ilmenite lithium metaniobate; GW (G₀W₀@PBE); calculated minimum direct energy gap: 5.756 eV; vs experiment: LiNbO3 (R3c): smallest direct gap = 3.9 eV (single crystal, 298 K, direct transition)
indium oxide fluoride (InOF) (space group Fddd), +1.5% equibiaxial strain in (010); HSE06@PBE; calculated minimum direct energy gap: 2.687 eV
HfPtS4 (space group P2/m); PBE+D3(BJ); calculated minimum direct energy gap: 0.912 eV
cubic perovskite caesium cadmium fluoride (space group Pm-3m); GW (G₀W₀@PBE); calculated minimum direct energy gap: 7.338 eV